Simulation summary

## amorphous Ga-Zn-O with Ga:Zn = 1:5, O atom (neighbours Zn at 1.93 Å (which has 4 O), Zn at 1.95 Å (3 O), Ga at 1.96 Å (4 O), Zn at 1.97 Å (4 O); 2.86 Å from the defect) at an O vacancy (charge +2; the missing O was bonded to 4 Zn; nearest metals Zn at 2.4 Å, Zn at 2.5 Å, Zn at 2.5 Å, Zn at 2.7 Å and Zn at 3.6 Å), broadened by 1 eV, energy scale aligned to the experimental peak of ZnO
r2SCAN with a full core hole results
remark: such values missed their lab check; a learned potential made the glass
onset of the O K-edge absorption (where the cross-section reaches 0.25 Mb): 532.40 eV
centroid of the O K-edge absorption (over 528 to 548 eV): 539.04 eV
peak energy of the O K-edge absorption (1st of 4 peaks): 534.7 eV
peak energy of the O K-edge absorption (2nd of 4 peaks): 536.5 eV
peak energy of the O K-edge absorption (3rd of 4 peaks): 538.2 eV
peak energy of the O K-edge absorption (4th of 4 peaks): 546.7 eV